Computed values

Ta₄CN₃ [Pm3̄m] by r2SCAN meta-GGA (remark: has imaginary modes) → maximum imaginary frequency in the phonon spectrum (given as negative) -192 cm⁻¹, maximum phonon frequency 642 cm⁻¹
Ni₂Ag₃F₇ [I4/mmm] by r2SCAN+U (remark: has imaginary modes) → maximum imaginary frequency in the phonon spectrum (given as negative) -116 cm⁻¹, maximum phonon frequency 569 cm⁻¹, maximum ω_LO(Γ) 549 cm⁻¹
MoBaO₄ [Pnma] by r2SCAN meta-GGA (remark: has imaginary modes) → maximum imaginary frequency in the phonon spectrum (given as negative) -58 cm⁻¹, maximum phonon frequency 939 cm⁻¹, maximum ω_LO(Γ) 939 cm⁻¹
Sr2SiO4 [P21/m] by r2SCAN meta-GGA (remark: has imaginary modes) → maximum imaginary frequency in the phonon spectrum (given as negative) -69 cm⁻¹, maximum phonon frequency 1048 cm⁻¹, maximum ω_LO(Γ) 1048 cm⁻¹
Ruddlesden–Popper SnCs₂I₂Cl₂ by r2SCAN+rVV10 (remark: has imaginary modes) → maximum imaginary frequency in the phonon spectrum (given as negative) -44 cm⁻¹, maximum phonon frequency 239 cm⁻¹, maximum ω_LO(Γ) 186 cm⁻¹
RePr₃O₇ [Cmcm] by r2SCAN meta-GGA (remark: has imaginary modes) → maximum imaginary frequency in the phonon spectrum (given as negative) -71 cm⁻¹, maximum phonon frequency 755 cm⁻¹
ordered In₀.₅Al₀.₅F₂ [C2/c] by r2SCAN meta-GGA (remark: has imaginary modes) → maximum imaginary frequency in the phonon spectrum (given as negative) -37 cm⁻¹, maximum phonon frequency 757 cm⁻¹, maximum ω_LO(Γ) 756 cm⁻¹
C₄H₃KO₄ [Pbcm] by r2SCAN+rVV10 (remark: has imaginary modes) → maximum imaginary frequency in the phonon spectrum (given as negative) -342 cm⁻¹, maximum phonon frequency 3180 cm⁻¹
ZrAg₃F₇ [Cm] by r2SCAN meta-GGA (remark: has imaginary modes) → maximum imaginary frequency in the phonon spectrum (given as negative) -12 cm⁻¹, maximum phonon frequency 554 cm⁻¹, maximum ω_LO(Γ) 554 cm⁻¹
MoLa₂O₆ [I4̄2m] by r2SCAN meta-GGA (remark: has imaginary modes) → maximum imaginary frequency in the phonon spectrum (given as negative) -93 cm⁻¹, maximum phonon frequency 967 cm⁻¹, maximum ω_LO(Γ) 967 cm⁻¹
AsTeO5 [C2/c] by r2SCAN meta-GGA (remark: has imaginary modes) → maximum imaginary frequency in the phonon spectrum (given as negative) -622 cm⁻¹
AlCu₂BiS₄ [I4̄2m] by r2SCAN meta-GGA (remark: has imaginary modes) → maximum imaginary frequency in the phonon spectrum (given as negative) -52 cm⁻¹, maximum phonon frequency 471 cm⁻¹, maximum ω_LO(Γ) 439 cm⁻¹
CrLiGe₂O₆ [C2/c] by r2SCAN+U (remark: has imaginary modes) → maximum imaginary frequency in the phonon spectrum (given as negative) -95 cm⁻¹, maximum phonon frequency 951 cm⁻¹, maximum ω_LO(Γ) 949 cm⁻¹
Nd₅Ge₃C [P6₃/mcm] by r2SCAN meta-GGA (remark: has imaginary modes) → maximum imaginary frequency in the phonon spectrum (given as negative) -43 cm⁻¹, maximum phonon frequency 505 cm⁻¹
zircon-type CrNdO₄ by r2SCAN+U (remark: has imaginary modes) → maximum imaginary frequency in the phonon spectrum (given as negative) -126 cm⁻¹, maximum phonon frequency 956 cm⁻¹, maximum ω_LO(Γ) 945 cm⁻¹
CrFeF₅ [P1̄] by r2SCAN+U (remark: has imaginary modes) → maximum imaginary frequency in the phonon spectrum (given as negative) -26 cm⁻¹, maximum phonon frequency 749 cm⁻¹, maximum ω_LO(Γ) 743 cm⁻¹